r2SCAN meta-GGA predicts that trigonal Mo₆Nb₅Hf [P3̄m1] has a net magnetization of 0.00 μB per atom.
r2SCAN meta-GGA gives hexagonal ordered Zr₀.₇₅Ti₀.₂₅Te [P6̄m2] a net magnetization of 0.00 μB per atom.
r2SCAN meta-GGA predicts that AlTaO4 [I41md] has a net magnetization of 0.00 μB per atom.
r2SCAN meta-GGA predicts that hexagonal InCuPr [P6̄2m] (remark: 4f moments left out) has a net magnetization of 0.00 μB per atom.
rev-vdW-DF2 predicts that monoclinic SnNH₃BrCl [Cm] has a net magnetization of 0.00 μB per atom.
r2SCAN meta-GGA gives orthorhombic Ta₂CaNaO₆ [Pmn2₁] a net magnetization of 0.00 μB per atom.
r2SCAN+rVV10 gives orthorhombic Bi₂CaBa₂ [Cmc2₁] a net magnetization of 0.00 μB per atom.
r2SCAN meta-GGA gives tetragonal Ir₃La₅ [I4̄] a net magnetization of 0.00 μB per atom.
r2SCAN+U gives monoclinic CrLi₂O₃ [C2/m] a net magnetization of 0.00 μB per atom.
r2SCAN+rVV10 gives monoclinic ordered Mg₀.₅Cd₀.₅Se₂ [P2₁/c] a net magnetization of 0.00 μB per atom.
r2SCAN+rVV10 gives orthorhombic Ti₂Bi₂O₇ [P2₁2₁2₁] a net magnetization of 0.00 μB per atom.
r2SCAN meta-GGA gives trigonal W₂NiS₄F₂ [P3̄m1] a net magnetization of 0.00 μB per atom.
HSE06 hybrid DFT gives monoclinic Nb₃CsO₈ [P2₁/m] a net magnetization of 0.00 μB per atom.
HSE06 hybrid DFT gives rhombohedral Pb₃As₄O₉ [R3m] a net magnetization of 0.00 μB per atom.
r2SCAN meta-GGA predicts that monoclinic Cu₃TlS₂ [C2/m] has a net magnetization of 0.00 μB per atom.
r2SCAN+rVV10 gives wurtzite ZnSe [P6₃mc] a net magnetization of 0.00 μB per atom.
r2SCAN+U gives trigonal CrYTeO₆ [P3̄1c] a net magnetization of 0.00 μB per atom.
r2SCAN meta-GGA gives α-MoSi₂ [I4/mmm] a net magnetization of 0.00 μB per atom.
r2SCAN+rVV10 predicts that triclinic ordered GeSe₀.₈₇₅S₀.₁₂₅ [P1̄] has a net magnetization of 0.00 μB per atom.
HSE06 hybrid DFT gives rhombohedral Pb₂Cs₂O₃ [R3̄m] a net magnetization of 0.00 μB per atom.
HSE06 hybrid DFT predicts that rhombohedral YLaCS [R3m] has a net magnetization of 0.00 μB per atom.
HSE06 hybrid DFT gives monoclinic SnB₂O₅ [P2₁/c] a net magnetization of 0.00 μB per atom.
r2SCAN+rVV10 gives rhombohedral NaCs₂Sb [R3m] a net magnetization of 0.00 μB per atom.
r2SCAN+rVV10 predicts that tetragonal TlGeTe₂ [P4̄2₁m] has a net magnetization of 0.00 μB per atom.